Simulation summary

formula, space group, system, theory, remark, result
orthorhombic PtIr₅Mo₂, "Amm2, No. 38", "W atom occupying a Mo lattice site (site 2 of 2), substitution level 1/8", PBEsol, -, energy of substitution -0.03 eV
rhombohedral AlTa₃Nb₂, "R-3m, No. 166", -, RPA@r2SCAN, -, heat of formation 0.06 eV atom⁻¹
UCrO4, P21/c, "(001) surface, 8.0 Å film", HSE06, -, largest local magnetic moment (spin contribution) 2.424 μ_B
orthorhombic Pd₅V, "Cmmm, No. 65", -, PBEsol+SOC, -, mean density of states in a window of roughly ±0.2 eV centred on EF 1.060 states/eV per atom; largest local magnetic moment (spin contribution) 0.809 μ_B; magnitude of the largest atomic orbital magnetic moment 0.009 μ_B
trigonal Sn₄AuPd₆Cu, "P-3m1, No. 164", "(10-10) slab, 7.8 Å thick", PBEsol, -, surface energy γ 1.16 J m⁻²
Mg2CdAg3Cu2, C222, -, SevenNet-l3i5 (machine-learned potential), -, heat of formation -0.09 eV atom⁻¹
orthorhombic disilicon dinitride oxide, "Cmc2₁, No. 36", "Cd atom occupying a Si lattice site, substitution level 1/16", HISS, -, theoretical max. energy gap near EF 4.090 eV; theoretical E_gap (HOMO-LUMO) 2.041 eV; total spin moment per cell 2 μ_B; largest local magnetic moment (spin contribution) 0.629 μ_B
rhombohedral lanthanum iron oxide, -, "Ca atom occupying a La lattice site, dopant: Ca, 25%", PBEsol, -, mean density of states in a window of roughly ±0.4 eV centred on EF 0.501 states/eV per atom; degree of spin polarisation around EF -61.19 %; total spin moment per cell 11.8 μ_B; largest local magnetic moment (spin contribution) 2.509 μ_B
rhombohedral RhV₂C, "R3m, No. 160", "(11-20) slab, 7.1 Å thick", PBEsol, -, electron work function 4.10 eV
KNaPH, P3m1, -, r2SCAN+D3(BJ)-ATM, -, harmonic mean of the directional hole effective masses 1.073 m_0
hexagonal LiKS, "P6₃/mmc, No. 194", "(11-20) slab, 8.3 Å thick", LDA, -, IP 4.45 eV
orthorhombic SrAs, "Immm, No. 71", "(100) slab, 13.7 Å thick", rev-vdW-DF2, doubtful: it includes the strain energy of another functional's geometry, surface energy γ 0.77 J m⁻²
tetragonal MnCuTlSe₂, "I-4m2, No. 119", "neutral Se vacancy, supercell of 25 atoms", TM, not the ground state, total spin moment per cell 25 μ_B; largest local magnetic moment (spin contribution) 4.263 μ_B
orthorhombic Mo₃Nb₂Ti, "Amm2, No. 38", "(010) slab, 6.8 Å thick", HISS+SOC, doubtful: it includes the strain energy of another functional's geometry, surface energy γ 2.91 J m⁻²
tetragonal Co₈Ge, "I4/mmm, No. 139", -, BEEF-vdW, -, mean density of states in a window of roughly ±0.4 eV centred on EF 1.100 states/eV per atom; degree of spin polarisation around EF -61.76 %; largest local magnetic moment (spin contribution) 1.536 μ_B
hexagonal Y₅Ge₃, "P6₃/mcm, No. 193", "Bi atom occupying an Y lattice site (8-fold site), substitution level 1/20", HSE06, -, mean density of states in a window of roughly ±0.4 eV centred on EF 0.430 states/eV per atom
tetragonal Zn₄CaGe₃, "P4/mmm, No. 123", "neutral interstitial O atom, 32 atoms per supercell, pure elements as reference", PBEsol, -, defect formation energy -0.61 eV
hexagonal lead monosulfide, "P6₃/mmc, No. 194", "(11-20) slab, 8.1 Å thick", LDA, doubtful: it includes the strain energy of another functional's geometry, surface energy γ 0.45 J m⁻²
LaThPt4Si4, C2/m, -, PBEsol, -, mean density of states in a window of roughly ±0.4 eV centred on EF 0.576 states/eV per atom
tetragonal Al₇PSb₆, "I-4m2, No. 119", "neutral antisite P on the Al sublattice (site 1 of 4), supercell of 28 atoms", HSE06, -, theoretical max. energy gap near EF 0.244 eV; theoretical E_gap (HOMO-LUMO) 0.000 eV
tetragonal Al₈In, "I4/mmm, No. 139", -, SevenNet-0 (machine-learned potential), -, bulk modulus K 61 GPa
hexagonal Zn₂Sc, "P-62m, No. 189", "neutral Zn vacancy (next to 3 Sc and 6 Zn), 27-atom supercell, Sc-rich conditions", r2SCAN+D3(BJ), -, defect formation energy 0.74 eV
hexagonal YHBrI, "P-6m2, No. 187", "Hf atom occupying an Y lattice site (site 2 of 2), substitution level 1/8", PBE0-1/3, -, theoretical max. energy gap near EF 3.655 eV; theoretical E_gap (HOMO-LUMO) 0.000 eV
Cu3AsS2Se2, C2, -, r2SCAN, -, mean density of states in a window of roughly ±0.4 eV centred on EF 0.259 states/eV per atom